aqueous [BaF(OH)(H2O)7] complex, distorted tricapped trigonal prismatic, singlet by ωB97M-V/SMD//B3LYP-D4 with no outer waters => WBI(Ba–F) 0.03, WBO(Ba–OH) 0.06, largest Ba–water Wiberg bond order 0.04